First-principles data

Task: estimate the PBEsol result for Mg diffusion along the coincidence interface of Ir(111) with Ti-terminated TiN(111) (matched at 16:13 surface cells, rotated by 13.9°, TiN strained by 0.8% and 0.8%) (remark: the same calculation in r2SCAN missed its lab check; an idealized interface; metastable, as the host can rebuild around the defect).
Answer: vacancy-mediated migration barrier of substitutional Mg on Ir sites along [-101], as an Mg–vacancy pair 2.73 eV and vacancy-mediated migration barrier of substitutional Mg on Ir sites along [1-21], as an Mg–vacancy pair 2.73 eV